First-principles data

TASK run on Si(001)/SiO2 interface, model 2, Si dangling bond (backed by three Si, a centre of the Pb family) near the interface, in the silicon, 1.3 Å away from interface 2 (remark: one site in one model; shallow levels aren't counted) finished: stable charge state at the Si VBM = 0.00 e, thermodynamically stable charge state for E_F at the Si CBM = -1 e
HISS run on Si dangling bond (two Si and one O back bonds) near the interface of La-doped HfO2/SiO2/Si(001), 0.5 Å inside the Si from interface 1, where its top (001) surface meets SiO2 (remark: one site in one model; shallow levels aren't counted) finished: stable charge state at the Si VBM = 1 e, thermodynamically stable charge state for E_F at the Si CBM = 0.00 e
HISS run on O vacancy with added H near the Al2O3/Si(001) interface, 0.2 Å into the amorphous Al2O3 from interface 1, the upper (001) face of Si against Al2O3 (remark: one site in one model; shallow levels aren't counted; its depth differs with its charge) finished: stable charge state at the Si VBM = 1 e, thermodynamically stable charge state for E_F at the Si CBM = -1 e
HISS run on Si3N4/Si(001) interface with a nearby nitrogen vacancy, 0.5 Å from interface 2 into the Si, bonded to 3 Si atoms (remark: one site in one model; shallow levels aren't counted) finished: stable charge state at the Si VBM = 1 e, thermodynamically stable charge state for E_F at the Si CBM = -1 e
TASK run on Si4O5N2/Si(001) interface with a nearby nitrogen vacancy, 3-coordinated site (all Si) in amorphous Si4O5N2, 1.7 Å away from interface 1 (remark: one site in one model; shallow levels aren't counted) finished: stable charge state at the Si VBM = 1 e, thermodynamically stable charge state for E_F at the Si CBM = -1 e
DFT-r2SCAN run on O vacancy near the interface of Hf0.5Zr0.5O2/SiO2 on Si(001), 0.1 Å into the amorphous SiO2 from interface 3, the second interface of SiO2 with Hf0.5Zr0.5O2, at a site bonded to 2 Hf + 1 Zr (remark: one site in one model; shallow levels aren't counted) finished: stable charge state at the Si VBM = 1 e, thermodynamically stable charge state for E_F at the Si CBM = 0.00 e
HISS run on Si3≡Si• dangling bond near the HfO2/Si(001) interface, 0.6 Å inside the Si from interface 1, where its top (001) surface meets HfO2 (remark: one site in one model; shallow levels aren't counted; a nearby site is lower; a lower state of another sort isn't counted) finished: stable charge state at the Si VBM = 1 e, thermodynamically stable charge state for E_F at the Si CBM = -1 e
DFT-HSE06 run on an O vacancy near the interface of Si2N2O on Si(001), 2.8 Å into the amorphous Si2N2O from interface 2, at a site bonded to 2 Si (remark: one site in one model; shallow levels aren't counted) finished: stable charge state at the Si VBM = 2 e, thermodynamically stable charge state for E_F at the Si CBM = 0.00 e